First-principles data

[HSE06 hybrid DFT] orthorhombic CoNiPd [Imm2]: calculated VBM–CBM gap = 0.00 eV
[evGW0@r2SCAN] tetragonal LiSrN [P4_2/mmc]: calculated VBM–CBM gap = 1.00 eV
[HSE06 hybrid DFT] YMgGa [P63mc], at 4 GPa: calculated VBM–CBM gap = 0.00 eV
[HSE06 hybrid DFT] monoclinic Ca2ZrTiO6 [C2/m]: calculated VBM–CBM gap = 4.37 eV
[TM] tetragonal KCdP [P4/nmm]: calculated VBM–CBM gap = 0.73 eV
[optB88-vdW] tetragonal ordered Cd0.25Hg0.75Te [I-42m]: calculated VBM–CBM gap = 0.00 eV
[HSE06 hybrid DFT] hexagonal ZrOsGa [P-62m]: calculated VBM–CBM gap = 0.00 eV
[HSE06 hybrid DFT] rhombohedral ZrV2C2 [R-3m]: calculated VBM–CBM gap = 0.00 eV
[HSE06 hybrid DFT] monoclinic MnAsS4 [C2/m]: calculated VBM–CBM gap = 0.00 eV
[HSE06 hybrid DFT] monoclinic Na2HOCl [P2_1/m]: calculated VBM–CBM gap = 5.66 eV
[DFT (PBEsol)] orthorhombic LiMg2Hf3Ir6 [Immm]: calculated VBM–CBM gap = 0.00 eV
[HSE06 hybrid DFT] tetragonal Ti2HfNbC4 [P4mm]: calculated VBM–CBM gap = 0.00 eV
[HSE06 hybrid DFT] monoclinic CaAsO2Cl [P2_1/m]: calculated VBM–CBM gap = 4.79 eV
[WC] monoclinic Zn2La2CuAgP4 [Cm] (remark: doubtful: the gap is so narrow that the bands may be crossed or inverted): calculated VBM–CBM gap = 0.14 eV
[HSE06 hybrid DFT] trigonal Pb4Ge2SeTe5 [P3m1], in the Pb4Sn2SeTe5 lattice: calculated VBM–CBM gap = 1.15 eV
[HSE06 hybrid DFT] LaPd2Si [R-3m], on the lattice of LaPd2Ga: calculated VBM–CBM gap = 0.00 eV
[r2SCAN meta-GGA] tetragonal B7N4As3 [I-4m2], in the B7N4P3 lattice (remark: doubtful: the gap is so narrow that the bands may be crossed or inverted): calculated VBM–CBM gap = 0.05 eV
[HISS+SOC] tetragonal Ag4TiTe4 [I-42m], (110) biaxial strain, ε∥ = -4.5%, ε⊥ = 0: calculated VBM–CBM gap = 1.50 eV
[HSE03] rhombohedral KSbTe2 [R3m]: calculated VBM–CBM gap = 0.90 eV
[DFT (PBEsol)] HfAg2Au [I4/mmm]: calculated VBM–CBM gap = 0.00 eV
[N12-SX] TeSeO6 [R-3], -1.2% uniaxial strain along [0001]: calculated VBM–CBM gap = 2.73 eV
[DFT (PBEsol)] trigonal InGa5P4As2 [P3m1]: calculated VBM–CBM gap = 0.37 eV
[HSE06 hybrid DFT] Ag2ZnSiTe4 [I-4]: calculated VBM–CBM gap = 1.56 eV
[r2SCAN meta-GGA] orthorhombic Cd3BeSeTe3 [Pmm2]: calculated VBM–CBM gap = 1.40 eV